First-principles data

1. orthorhombic ZnSnN₂ [Pna2₁, No. 33]: AMSET without the carriers' screening of phonons (r²SCAN's bands fitted to HSE06's, with spin-orbit coupling) mobility of holes at 600 K by AMSET 11 cm²/(V s), peak power factor with holes at 600 K by AMSET 17.6 μW/(cm K²), Seebeck coefficient with 10¹⁹ holes per cm³ at 600 K by AMSET 475 μV/K, peak figure of merit with holes at 600 K for an assumed lattice 0.65, mobility of holes at 600 K by AMSET along the second-best axis 10 cm²/(V s), rate at which polar phonons scatter holes in the pure crystal at 600 K 103.6 per ps
2. Rb₄P₂Se₉ [C2/c, No. 15]: AMSET without the carriers' screening of phonons (r²SCAN's bands fitted to HSE06's, with spin-orbit coupling) mobility of holes at 600 K by AMSET 0.0 cm²/(V s), peak power factor with holes at 600 K by AMSET 0.3 μW/(cm K²), Seebeck coefficient with 10¹⁹ holes per cm³ at 600 K by AMSET 545 μV/K, peak figure of merit with holes at 600 K for an assumed lattice 0.02, mobility of holes at 600 K by AMSET along the second-best axis 0.0 cm²/(V s), rate at which polar phonons scatter holes in the pure crystal at 600 K 1248.9 per ps
3. CdSiP2 [I-42d], temperature: 600, carriers: holes, doping: 19: AMSET, without screening, in r²SCAN with spin-orbit coupling mobility of holes at 600 K by AMSET 43 cm²/(V s), Seebeck coefficient with 10¹⁹ holes per cm³ at 600 K by AMSET 412 μV/K, peak power factor with holes at 600 K by AMSET 33.3 μW/(cm K²)
4. delafossite CuGaO₂: AMSET without the carriers' screening of phonons (r²SCAN's bands fitted to HSE06's, with spin-orbit coupling) mobility of holes at 600 K by AMSET 3 cm²/(V s), peak power factor with holes at 600 K by AMSET 16.0 μW/(cm K²), Seebeck coefficient with 10¹⁹ holes per cm³ at 600 K by AMSET 607 μV/K, peak figure of merit with holes at 600 K for an assumed lattice 0.74, mobility of holes at 600 K by AMSET along the second-best axis 4 cm²/(V s), rate at which polar phonons scatter holes in the pure crystal at 600 K 227.3 per ps
5. monoclinic SrBiO₃: AMSET without the carriers' screening of phonons (r²SCAN's bands fitted to HSE06's, with spin-orbit coupling) mobility of holes at 600 K by AMSET 6 cm²/(V s), peak power factor with holes at 600 K by AMSET 9.8 μW/(cm K²), Seebeck coefficient with 10¹⁹ holes per cm³ at 600 K by AMSET 477 μV/K, peak figure of merit with holes at 600 K for an assumed lattice 0.44, mobility of holes at 600 K by AMSET along the second-best axis 7 cm²/(V s), rate at which polar phonons scatter holes in the pure crystal at 600 K 340.5 per ps
6. Ca₆Sn₂NF [Fm-3m, No. 225]: AMSET without the carriers' screening of phonons (r²SCAN's bands fitted to HSE06's, with spin-orbit coupling) mobility of holes at 600 K by AMSET 126 cm²/(V s), peak power factor with holes at 600 K by AMSET 15.7 μW/(cm K²), Seebeck coefficient with 10¹⁹ holes per cm³ at 600 K by AMSET 255 μV/K, peak figure of merit with holes at 600 K for an assumed lattice 0.59, mobility of holes at 600 K by AMSET along the second-best axis 126 cm²/(V s), rate at which polar phonons scatter holes in the pure crystal at 600 K 69.9 per ps
7. Zn2TeSe [R3m]: AMSET without the carriers' screening of phonons (r²SCAN's bands fitted to HSE06's, with spin-orbit coupling) mobility of holes at 600 K by AMSET 50 cm²/(V s), peak power factor with holes at 600 K by AMSET 7.5 μW/(cm K²), Seebeck coefficient with 10¹⁹ holes per cm³ at 600 K by AMSET 287 μV/K, peak figure of merit with holes at 600 K for an assumed lattice 0.35, mobility of holes at 600 K by AMSET along the second-best axis 72 cm²/(V s), rate at which polar phonons scatter holes in the pure crystal at 600 K 88.2 per ps
8. berndtite (SnS₂) [P-3m1, No. 164], temperature: 600, bands: hse06, carriers: holes, doping: 19: AMSET without the carriers' screening of phonons (r²SCAN's bands fitted to HSE06's, with spin-orbit coupling) mobility of holes at 600 K by AMSET 3 cm²/(V s), mobility of holes at 600 K by AMSET along the second-best axis 3 cm²/(V s), share of polar phonons in the pure crystal's scattering of holes at 600 K 85 %, rate at which polar phonons scatter holes in the pure crystal at 600 K 293.8 per ps, mobility with 10¹⁹ holes per cm³ at 600 K by AMSET 3 cm²/(V s), conductivity with 10¹⁹ holes per cm³ at 600 K by AMSET 5 S/cm
9. Nb2SiTe4 [P-1]: AMSET without the carriers' screening of phonons (r²SCAN's bands fitted to HSE06's, with spin-orbit coupling) mobility of holes at 600 K by AMSET 100 cm²/(V s), peak power factor with holes at 600 K by AMSET 34.8 μW/(cm K²), Seebeck coefficient with 10¹⁹ holes per cm³ at 600 K by AMSET 309 μV/K, peak figure of merit with holes at 600 K for an assumed lattice 1.20, mobility of holes at 600 K by AMSET along the second-best axis 76 cm²/(V s), rate at which polar phonons scatter holes in the pure crystal at 600 K 17.3 per ps
10. CaBi₄O₉ [P2/c, No. 13]: AMSET without the carriers' screening of phonons (r²SCAN's bands fitted to HSE06's, with spin-orbit coupling) mobility of holes at 600 K by AMSET 1 cm²/(V s), peak power factor with holes at 600 K by AMSET 1.9 μW/(cm K²), Seebeck coefficient with 10¹⁹ holes per cm³ at 600 K by AMSET 510 μV/K, peak figure of merit with holes at 600 K for an assumed lattice 0.11, mobility of holes at 600 K by AMSET along the second-best axis 1 cm²/(V s), rate at which polar phonons scatter holes in the pure crystal at 600 K 682.3 per ps
11. Sc2TeS2 [Immm]: AMSET without the carriers' screening of phonons (r²SCAN's bands fitted to HSE06's, with spin-orbit coupling) mobility of holes at 600 K by AMSET 46 cm²/(V s), peak power factor with holes at 600 K by AMSET 5.4 μW/(cm K²), Seebeck coefficient with 10¹⁹ holes per cm³ at 600 K by AMSET 249 μV/K, peak figure of merit with holes at 600 K for an assumed lattice 0.25, mobility of holes at 600 K by AMSET along the second-best axis 27 cm²/(V s), rate at which polar phonons scatter holes in the pure crystal at 600 K 113.2 per ps
12. K2PdSe2 [Immm]: AMSET without the carriers' screening of phonons (r²SCAN's bands fitted to HSE06's, with spin-orbit coupling) mobility of holes at 600 K by AMSET 6 cm²/(V s), peak power factor with holes at 600 K by AMSET 8.3 μW/(cm K²), Seebeck coefficient with 10¹⁹ holes per cm³ at 600 K by AMSET 471 μV/K, peak figure of merit with holes at 600 K for an assumed lattice 0.40, mobility of holes at 600 K by AMSET along the second-best axis 4 cm²/(V s), rate at which polar phonons scatter holes in the pure crystal at 600 K 323.1 per ps
13. chalcopyrite MgSnAs2 [I-42d]: AMSET without the carriers' screening of phonons (r²SCAN's bands fitted to HSE06's, with spin-orbit coupling) mobility of holes at 600 K by AMSET 44 cm²/(V s), peak power factor with holes at 600 K by AMSET 22.8 μW/(cm K²), Seebeck coefficient with 10¹⁹ holes per cm³ at 600 K by AMSET 388 μV/K, peak figure of merit with holes at 600 K for an assumed lattice 0.74, mobility of holes at 600 K by AMSET along the second-best axis 41 cm²/(V s), rate at which polar phonons scatter holes in the pure crystal at 600 K 59.6 per ps
14. CuAlSeS [I212121]: AMSET without the carriers' screening of phonons (r²SCAN's bands fitted to HSE06's, with spin-orbit coupling) mobility of holes at 600 K by AMSET 10 cm²/(V s), peak power factor with holes at 600 K by AMSET 18.1 μW/(cm K²), Seebeck coefficient with 10¹⁹ holes per cm³ at 600 K by AMSET 499 μV/K, peak figure of merit with holes at 600 K for an assumed lattice 0.62, mobility of holes at 600 K by AMSET along the second-best axis 10 cm²/(V s), rate at which polar phonons scatter holes in the pure crystal at 600 K 126.0 per ps
15. Ba₃AlP₃ [Cmce, No. 64], temperature: 600, bands: hse06, carriers: holes, doping: 19: AMSET without the carriers' screening of phonons (r²SCAN's bands fitted to HSE06's, with spin-orbit coupling) mobility of holes at 600 K by AMSET 3 cm²/(V s), mobility of holes at 600 K by AMSET along the second-best axis 4 cm²/(V s), share of polar phonons in the pure crystal's scattering of holes at 600 K 97 %, rate at which polar phonons scatter holes in the pure crystal at 600 K 364.8 per ps, mobility with 10¹⁹ holes per cm³ at 600 K by AMSET 3 cm²/(V s), conductivity with 10¹⁹ holes per cm³ at 600 K by AMSET 5 S/cm
16. RuTeSe [P213]: AMSET without the carriers' screening of phonons (r²SCAN's bands fitted to HSE06's, with spin-orbit coupling) mobility of holes at 600 K by AMSET 17 cm²/(V s), peak power factor with holes at 600 K by AMSET 45.2 μW/(cm K²), Seebeck coefficient with 10¹⁹ holes per cm³ at 600 K by AMSET 565 μV/K, peak figure of merit with holes at 600 K for an assumed lattice 1.48, mobility of holes at 600 K by AMSET along the second-best axis 17 cm²/(V s), rate at which polar phonons scatter holes in the pure crystal at 600 K 46.5 per ps
17. Ba₂InO₃I [P4/nmm, No. 129], temperature: 600, bands: hse06, carriers: holes, doping: 19: AMSET without the carriers' screening of phonons (r²SCAN's bands fitted to HSE06's, without spin-orbit coupling) mobility of holes at 600 K by AMSET 2 cm²/(V s), mobility of holes at 600 K by AMSET along the second-best axis 2 cm²/(V s), share of polar phonons in the pure crystal's scattering of holes at 600 K 97 %, rate at which polar phonons scatter holes in the pure crystal at 600 K 711.3 per ps, mobility with 10¹⁹ holes per cm³ at 600 K by AMSET 1 cm²/(V s), conductivity with 10¹⁹ holes per cm³ at 600 K by AMSET 2 S/cm
18. chalcopyrite CuBS₂: AMSET without the carriers' screening of phonons (r²SCAN's bands fitted to HSE06's, with spin-orbit coupling) mobility of holes at 600 K by AMSET 41 cm²/(V s), peak power factor with holes at 600 K by AMSET 31.2 μW/(cm K²), Seebeck coefficient with 10¹⁹ holes per cm³ at 600 K by AMSET 451 μV/K, peak figure of merit with holes at 600 K for an assumed lattice 0.75, mobility of holes at 600 K by AMSET along the second-best axis 40 cm²/(V s), rate at which polar phonons scatter holes in the pure crystal at 600 K 39.4 per ps
19. sulvanite-type Cu₃TaS₄ [P-43m, No. 215]: AMSET without the carriers' screening of phonons (r²SCAN's bands fitted to HSE06's, with spin-orbit coupling) mobility of holes at 600 K by AMSET 59 cm²/(V s), peak power factor with holes at 600 K by AMSET 31.3 μW/(cm K²), Seebeck coefficient with 10¹⁹ holes per cm³ at 600 K by AMSET 498 μV/K, peak figure of merit with holes at 600 K for an assumed lattice 1.09, mobility of holes at 600 K by AMSET along the second-best axis 59 cm²/(V s), rate at which polar phonons scatter holes in the pure crystal at 600 K 26.1 per ps
20. NaSbI₄ [P2/c, No. 13], temperature: 600, bands: hse06, carriers: holes, doping: 19: AMSET without the carriers' screening of phonons (r²SCAN's bands fitted to HSE06's, with spin-orbit coupling) mobility of holes at 600 K by AMSET 1 cm²/(V s), mobility of holes at 600 K by AMSET along the second-best axis 1 cm²/(V s), share of polar phonons in the pure crystal's scattering of holes at 600 K 94 %, rate at which polar phonons scatter holes in the pure crystal at 600 K 740.2 per ps, mobility with 10¹⁹ holes per cm³ at 600 K by AMSET 1 cm²/(V s), conductivity with 10¹⁹ holes per cm³ at 600 K by AMSET 2 S/cm
21. Cu₂InGaS₄ [I-4, No. 82]: AMSET without the carriers' screening of phonons (r²SCAN's bands fitted to HSE06's, with spin-orbit coupling) mobility of holes at 600 K by AMSET 15 cm²/(V s), peak power factor with holes at 600 K by AMSET 27.6 μW/(cm K²), Seebeck coefficient with 10¹⁹ holes per cm³ at 600 K by AMSET 508 μV/K, peak figure of merit with holes at 600 K for an assumed lattice 0.97, mobility of holes at 600 K by AMSET along the second-best axis 15 cm²/(V s), rate at which polar phonons scatter holes in the pure crystal at 600 K 115.5 per ps
22. Ga₇AlAs₈ [F-43m, No. 216]: AMSET without the carriers' screening of phonons (r²SCAN's bands fitted to HSE06's, with spin-orbit coupling) mobility of holes at 600 K by AMSET 116 cm²/(V s), peak power factor with holes at 600 K by AMSET 38.8 μW/(cm K²), Seebeck coefficient with 10¹⁹ holes per cm³ at 600 K by AMSET 365 μV/K, peak figure of merit with holes at 600 K for an assumed lattice 1.05, mobility of holes at 600 K by AMSET along the second-best axis 116 cm²/(V s), rate at which polar phonons scatter holes in the pure crystal at 600 K 28.9 per ps
23. LiGaSe2 [I-42d]: AMSET without the carriers' screening of phonons (r²SCAN's bands fitted to HSE06's, with spin-orbit coupling) mobility of holes at 600 K by AMSET 11 cm²/(V s), peak power factor with holes at 600 K by AMSET 8.3 μW/(cm K²), Seebeck coefficient with 10¹⁹ holes per cm³ at 600 K by AMSET 394 μV/K, peak figure of merit with holes at 600 K for an assumed lattice 0.34, mobility of holes at 600 K by AMSET along the second-best axis 10 cm²/(V s), rate at which polar phonons scatter holes in the pure crystal at 600 K 183.9 per ps
24. Mg3HgTe4 [I-42m], temperature: 600, bands: hse06, carriers: holes, doping: 19: AMSET without the carriers' screening of phonons (r²SCAN's bands fitted to HSE06's, with spin-orbit coupling) mobility of holes at 600 K by AMSET 9 cm²/(V s), mobility of holes at 600 K by AMSET along the second-best axis 9 cm²/(V s), share of polar phonons in the pure crystal's scattering of holes at 600 K 95 %, rate at which polar phonons scatter holes in the pure crystal at 600 K 218.7 per ps, mobility with 10¹⁹ holes per cm³ at 600 K by AMSET 9 cm²/(V s), conductivity with 10¹⁹ holes per cm³ at 600 K by AMSET 14 S/cm
25. Cu2MgSiSe4 [Pmn21], temperature: 600, carriers: holes, doping: 19: AMSET, without screening, in r²SCAN with spin-orbit coupling mobility of holes at 600 K by AMSET 11 cm²/(V s), Seebeck coefficient with 10¹⁹ holes per cm³ at 600 K by AMSET 430 μV/K, peak power factor with holes at 600 K by AMSET 8.9 μW/(cm K²)
26. ZnInAsSe [Pmn2₁, No. 31], temperature: 600, bands: hse06, carriers: holes, doping: 19: AMSET without the carriers' screening of phonons (r²SCAN's bands fitted to HSE06's, with spin-orbit coupling) mobility of holes at 600 K by AMSET 44 cm²/(V s), mobility of holes at 600 K by AMSET along the second-best axis 22 cm²/(V s), share of polar phonons in the pure crystal's scattering of holes at 600 K 90 %, rate at which polar phonons scatter holes in the pure crystal at 600 K 90.7 per ps, mobility with 10¹⁹ holes per cm³ at 600 K by AMSET 36 cm²/(V s), conductivity with 10¹⁹ holes per cm³ at 600 K by AMSET 58 S/cm
27. Zn₂Si₂AsP₃ [C2, No. 5], temperature: 600, bands: hse06, carriers: holes, doping: 19: AMSET without the carriers' screening of phonons (r²SCAN's bands fitted to HSE06's, without spin-orbit coupling) mobility of holes at 600 K by AMSET 101 cm²/(V s), mobility of holes at 600 K by AMSET along the second-best axis 93 cm²/(V s), share of polar phonons in the pure crystal's scattering of holes at 600 K 90 %, rate at which polar phonons scatter holes in the pure crystal at 600 K 32.2 per ps, mobility with 10¹⁹ holes per cm³ at 600 K by AMSET 55 cm²/(V s), conductivity with 10¹⁹ holes per cm³ at 600 K by AMSET 89 S/cm
28. Ca4Cu2O7 [P21/c]: AMSET without the carriers' screening of phonons (r²SCAN's bands fitted to HSE06's, with spin-orbit coupling) mobility of holes at 600 K by AMSET 2 cm²/(V s), peak power factor with holes at 600 K by AMSET 1.6 μW/(cm K²), Seebeck coefficient with 10¹⁹ holes per cm³ at 600 K by AMSET 436 μV/K, peak figure of merit with holes at 600 K for an assumed lattice 0.09, mobility of holes at 600 K by AMSET along the second-best axis 2 cm²/(V s), rate at which polar phonons scatter holes in the pure crystal at 600 K 383.2 per ps
29. Cd₄TeS₃ [Pmn2₁, No. 31]: AMSET without the carriers' screening of phonons (r²SCAN's bands fitted to HSE06's, with spin-orbit coupling) mobility of holes at 600 K by AMSET 6 cm²/(V s), peak power factor with holes at 600 K by AMSET 4.6 μW/(cm K²), Seebeck coefficient with 10¹⁹ holes per cm³ at 600 K by AMSET 414 μV/K, peak figure of merit with holes at 600 K for an assumed lattice 0.23, mobility of holes at 600 K by AMSET along the second-best axis 4 cm²/(V s), rate at which polar phonons scatter holes in the pure crystal at 600 K 240.8 per ps
30. CsLaZnTe₃ [Cmcm, No. 63]: AMSET without the carriers' screening of phonons (r²SCAN's bands fitted to HSE06's, with spin-orbit coupling) mobility of holes at 600 K by AMSET 5 cm²/(V s), peak power factor with holes at 600 K by AMSET 2.8 μW/(cm K²), Seebeck coefficient with 10¹⁹ holes per cm³ at 600 K by AMSET 379 μV/K, peak figure of merit with holes at 600 K for an assumed lattice 0.15, mobility of holes at 600 K by AMSET along the second-best axis 2 cm²/(V s), rate at which polar phonons scatter holes in the pure crystal at 600 K 398.9 per ps
31. Al2BiAs [I-42d]: AMSET without the carriers' screening of phonons (r²SCAN's bands fitted to HSE06's, with spin-orbit coupling) mobility of holes at 600 K by AMSET 95 cm²/(V s), Seebeck coefficient with 10¹⁹ holes per cm³ at 600 K by AMSET 360 μV/K, peak figure of merit with holes at 600 K for an assumed lattice 0.91, mobility of holes at 600 K by AMSET along the second-best axis 88 cm²/(V s), rate at which polar phonons scatter holes in the pure crystal at 600 K 30.9 per ps, share of polar phonons in the pure crystal's scattering of holes at 600 K 87 %
32. Ba₃In₂O₆ [I4/mmm, No. 139]: AMSET without the carriers' screening of phonons (r²SCAN's bands fitted to HSE06's, with spin-orbit coupling) mobility of holes at 600 K by AMSET 3 cm²/(V s), peak power factor with holes at 600 K by AMSET 3.8 μW/(cm K²), Seebeck coefficient with 10¹⁹ holes per cm³ at 600 K by AMSET 428 μV/K, peak figure of merit with holes at 600 K for an assumed lattice 0.19, mobility of holes at 600 K by AMSET along the second-best axis 5 cm²/(V s), rate at which polar phonons scatter holes in the pure crystal at 600 K 549.9 per ps